Computed values

N<sub>2</sub>O(ad) → N<sub>2</sub>(ad) + O(ad) on EtCp/Mo(110) (EtCp precoverage 2.3 × 10¹⁴ cm⁻²), 1.75 nm² surface supercell
functional: r2SCAN+rVV10//rev-vdW-DF2
remark: the same calculation in rev-vdW-DF2 missed its lab check on clean surfaces' barriers
reverse activation barrier from the separately adsorbed products: 3.13 eV
energy of the transition state relative to the gas-phase reactant: -3.36 eV

Si<sub>3</sub>H<sub>8</sub>* → SiH<sub>3</sub>SiH<sub>2</sub>SiH<sub>2</sub>* + H* on Co/Si-terminated CoSi(100) with 4.3 preadsorbed PF<sub>3</sub> per nm², 1.17 nm² surface supercell
functional: RPBE//rev-vdW-DF2
remark: an adsorbed state may be short-lived
reverse activation barrier from the separately adsorbed products: 0.08 eV

the reaction CH3CHCH2* → CH2CHCH2* + H* on Ir(211) precovered with 7.3 CO per nm², 1.09 nm² cell
functional: optB88-vdW//rev-vdW-DF2
remark: the same calculation in rev-vdW-DF2 missed its lab check on clean surfaces' barriers; the layer rearranges into a higher form than its reference, and a lower one may exist; the layer rearranges into a lower form than its reference; the layer has a lower arrangement that the search missed; the barrier may be too high, as the path starts above the reactants' lowest state
reverse activation barrier from the separately adsorbed products: 0.69 eV